{"compound": "TiAu9", "space_group": "C2/m", "system": "neutral Au vacancy (site 2 of 5), 30-atom cell, Au-rich", "method": "MACE-MPA-0 (machine-learned potential)", "ΔE_f [eV]": 0.55}
{"compound": "Hf6NS", "space_group": "P-31c", "system": "neutral V_N, 32-atom supercell, elemental reference states", "method": "PET-OMAD-S (machine-learned potential)", "ΔE_f [eV]": 4.37}
{"compound": "YZrB4", "space_group": "P6/mmm", "system": "neutral Zr-on-Y antisite, 24-atom cell, from the pure elements", "method": "PET-OMAD-S (machine-learned potential)", "ΔE_f [eV]": -0.98}
{"compound": "SrSbO2Cl", "space_group": "Cmcm", "system": "neutral Sb vacancy, 30-atom cell, from the pure elements", "method": "r²SCAN", "remark": "doubtful", "ΔE_f [eV]": 5.98}
{"compound": "InGa6P3Sb4", "space_group": "Cm", "system": "neutral In_P (site 2 of 3), 42-atom supercell, elemental reference states", "method": "SevenNet-0 (machine-learned potential)", "ΔE_f [eV]": 1.34}
{"compound": "Ba2NbN3", "space_group": "C2/c", "system": "neutral N vacancy (site 2 of 4), 24-atom cell, from the pure elements", "method": "r²SCAN", "ΔE_f [eV]": 3.70}
{"compound": "Sr2TiOsO6", "space_group": "Fm-3m", "system": "neutral V_Os, 40-atom supercell, elemental reference states", "method": "GGA-PBEsol", "remark": "doubtful", "ΔE_f [eV]": 3.03}
{"compound": "Cs2HgF5", "space_group": "P4/mmm", "system": "neutral V_F (6-fold site), 32-atom supercell, elemental reference states", "method": "r²SCAN+SOC", "ΔE_f [eV]": 1.43}
{"compound": "Ga2O3", "space_group": "P63/mmc", "system": "neutral F_i, 40-atom host supercell, O-rich regime", "method": "GGA-PBEsol", "ΔE_f [eV]": 1.48}
{"compound": "Rb2NbSeCl5", "space_group": "I4mm", "system": "neutral Rb vacancy, 36-atom cell, from the pure elements", "method": "BEEF-vdW", "remark": "doubtful: it includes the strain energy of another functional's geometry", "ΔE_f [eV]": 4.56}
{"compound": "Sc2ZrGa9", "space_group": "P4/mmm", "system": "neutral O_i, 24-atom supercell, elemental reference states", "method": "LDA", "remark": "doubtful: it includes the strain energy of another functional's geometry", "ΔE_f [eV]": -2.64}
{"compound": "Pb7SSe4Te2", "space_group": "C2/m", "system": "neutral Li_i, 42-atom supercell, elemental reference states", "method": "AM05", "remark": "doubtful: it includes the strain energy of another functional's geometry", "ΔE_f [eV]": -0.50}
{"compound": "Hf3Ti2W3C4", "space_group": "P3m1", "system": "neutral W vacancy (site 3 of 3), 48-atom cell, from the pure elements", "method": "r²SCAN+SOC", "remark": "doubtful: it includes the strain energy of another functional's geometry", "ΔE_f [eV]": 1.52}
{"compound": "Mg3Zr2Ga3", "space_group": "Pmmm", "system": "neutral V_Zr, 32-atom supercell, elemental reference states", "method": "PET-MAD-S 1.6 (machine-learned potential)", "ΔE_f [eV]": 1.99}
{"compound": "ordered In0.75Ga0.25Se0.75S0.25", "system": "neutral S_In (next to 1 Ga and 3 Se) in a sheet, 32-atom supercell, elemental reference states", "method": "GGA-PBEsol", "ΔE_f [eV]": 2.29}
{"compound": "ordered ZnS0.1Te0.9", "space_group": "P1", "system": "neutral V_Te (site 5 of 9), 40-atom supercell, elemental reference states", "method": "r²SCAN", "ΔE_f [eV]": 3.22}